WC gives the (101) surface of AuGaSe<sub>2</sub> (space group I-42m) (10.3 Å film) an ionization potential (IP) of 5.82 eV.
PET-OMAD-S (machine-learned potential) predicts that the (110) surface of CsCl-type ScIr (9.0 Å film) has a specific surface energy of 1.99 J m-2.
HSE06 hybrid DFT predicts that ordered PbSnTe<sub>0.5</sub>Se<sub>1.5</sub> (space group Cm) has a calculated band gap E<sub>g</sub> of 0.99 eV.
PET-OMat-S (machine-learned potential) gives HfNb<sub>5</sub>Mn<sub>4</sub>Ru<sub>2</sub> (space group Imm2) (middle pair) a pair interaction energy E<sub>int</sub> (negative values indicate attraction) of -0.282 eV.
DFT-LDA gives the (110) surface of Ti<sub>4</sub>IrAu (space group P4/mmm) (6.4 Å film) an E<sub>vac</sub> − E<sub>F</sub> of 3.68 eV.
r2SCAN meta-GGA gives the (11-20) surface of CaYRh4Sn2 (space group P-6m2) (11.1 Å film) an electronic density of states near the Fermi level (within about 0.2 eV) of 0.619 states/eV per atom.
DFT-LDA gives a substitutional O impurity at the N site in AlBNP (space group Pmc2<sub>1</sub>) (1 in 8) (remark: doubtful: it includes the strain energy of another functional's geometry) a ΔE<sub>sub</sub> of -0.84 eV.
r2SCAN+rVV10 predicts that a neutral Mn vacancy in Li2MnF5 (space group C2/c) (32-atom cell, from the pure elements) has an energy of formation of 7.93 eV.
SevenNet-0+D3(BJ) (machine-learned potential) gives a sheet of MgCdI4 (space group P2/m) (1 layer) an E<sub>f</sub> of -1.08 eV per atom.
r2SCAN+SOC predicts that a substitutional As impurity at the Si site (3-fold site) in Hf<sub>2</sub>Ni<sub>2</sub>Si<sub>3</sub> (space group P2<sub>1</sub>/m) (1 in 12) (remark: doubtful: it includes the strain energy of another functional's geometry) has a ΔE<sub>sub</sub> of 0.81 eV.
DFT (PBEsol) predicts that the (010) surface of BeZnS<sub>2</sub> (space group Pmc2<sub>1</sub>) (18.8 Å film) has a calculated smallest direct gap of 3.141 eV.
BEEF-vdW predicts that Bi substituting for Nb in Sc3NbO (space group R-3m) (1 in 7) (remark: doubtful: it includes the strain energy of another functional's geometry) has a ΔE<sub>sub</sub> of -2.51 eV.